First-principles data

We ran r²SCAN with semicore states on an O atom (bonded to 2 In and 1 Ga at 1.78 to 2.11 Å) in amorphous InGaZnO4 (cooled at 270 K/ps) (defect-free, quenched sample 7) (remark: such values missed their lab check; a learned potential made the glass) and found that its quadrupole coupling C_Q of ¹⁷O is 5.04 MHz.

We ran HSE06 on r²SCAN geometries on an O atom (bonded to 2 In and 2 Zn; 2.62 Å from the defect) at an O vacancy (charge +2; the missing O was bonded to 1 In and 4 Zn; nearest metals Zn at 2.0 Å, Zn at 2.0 Å, In at 2.3 Å, Zn at 2.8 Å and Zn at 2.9 Å) in amorphous In-Zn oxide (In:Zn = 1:3) (remark: such values missed their lab check; a learned potential made the glass; the sign means little, as η is near 1) and found that its quadrupole coupling C_Q of ¹⁷O is 2.19 MHz.

When an O atom (bonded to 2 In, 1 Ga and 1 Zn; 3.26 Å from the defect) at an O vacancy holding two H (charge +2; as one H on metal and a hydroxyl; the missing O was bonded to 1 In, 1 Ga and 1 Zn; nearest metals Ga at 1.8 Å, Zn at 2.1 Å, In at 2.1 Å, Ga at 3.0 Å and Zn at 3.6 Å) in amorphous In-Ga-Zn oxide (In:Ga:Zn = 2:1:1) is calculated with LAK on r²SCAN geometries (remark: such values missed their lab check; a learned potential made the glass; includes a lasting rearrangement of the glass), the quadrupole coupling C_Q of ¹⁷O is 3.06 MHz.

We ran r2SCAN on an O atom (bonded to 2 In, 1 Ga and 1 Zn; to 2 In and 1 Zn without the defect; 2.78 Å from the defect) at an O vacancy (charge 0; the missing O was bonded to 2 In and 1 Ga; nearest metals Ga at 1.4 Å, In at 1.8 Å, In at 2.3 Å, Zn at 2.7 Å and Zn at 3.4 Å) in amorphous mixed oxide of indium, gallium and zinc in the atomic proportions 4:2:3 (remark: such values missed their lab check; a learned potential made the glass) and found that its quadrupole coupling C_Q of ¹⁷O is -2.68 MHz and its field-gradient asymmetry η is 0.64.

When an O atom (bonded to 3 In and 1 Ga at 2.08 to 2.14 Å) in amorphous indium-gallium oxide (3:1 In:Ga) (no defects, quench #2) is calculated with HSE06 on r²SCAN geometries (remark: such values missed their lab check; a learned potential made the glass), the quadrupole coupling C_Q of ¹⁷O is -2.21 MHz.

We ran r2SCAN on an O atom (bonded to 3 In; 3.72 Å from the defect) at interstitial H (charge -1; as H on metal; nearest metals Ga at 1.8 Å, In at 1.8 Å, Zn at 2.9 Å, In at 3.0 Å and In at 3.3 Å) in amorphous mixed oxide of indium, gallium and zinc in the atomic proportions 3:1:2 (remark: such values missed their lab check; a learned potential made the glass; usually not the lowest form at this charge; the sign means little, as η is near 1) and found that its quadrupole coupling C_Q of ¹⁷O is 3.20 MHz and its field-gradient asymmetry η is 0.90.

We ran LAK on r²SCAN geometries on an O atom (bonded to 2 In and 2 Zn; 3.57 Å from the defect) at an O vacancy holding one H (charge +1; as H on metal; the missing O was bonded to 2 In and 2 Zn; nearest metals Zn at 1.8 Å, In at 2.1 Å, In at 2.3 Å, Zn at 2.5 Å and In at 3.1 Å) in amorphous In-Ga-Zn oxide (In:Ga:Zn = 1:1:2) (remark: such values missed their lab check; a learned potential made the glass) and found that its quadrupole coupling C_Q of ¹⁷O is -1.68 MHz.

We ran LAK on r²SCAN geometries on an O atom (bonded to 3 Ga; 3.99 Å from the defect) at interstitial H (charge +1; as a hydroxyl; nearest metals Ga at 2.5 Å, In at 2.7 Å, Zn at 2.7 Å, In at 2.9 Å and Ga at 2.9 Å) in amorphous In-Ga-Zn oxide (In:Ga:Zn = 1:2:1) (remark: such values missed their lab check; a learned potential made the glass) and found that its quadrupole coupling C_Q of ¹⁷O is 5.39 MHz.

We ran HSE06 on r²SCAN geometries on an O atom (bonded to 3 In and 1 Zn; 2.79 Å from the defect) at interstitial H (charge -1; as H on metal; nearest metals In at 1.9 Å, In at 1.9 Å, In at 2.4 Å, Zn at 2.7 Å and In at 3.0 Å) in amorphous mixed oxide of indium, gallium and zinc in the atomic proportions 10:1:1 (remark: such values missed their lab check; a learned potential made the glass; usually not the lowest form at this charge) and found that its quadrupole coupling C_Q of ¹⁷O is 1.67 MHz.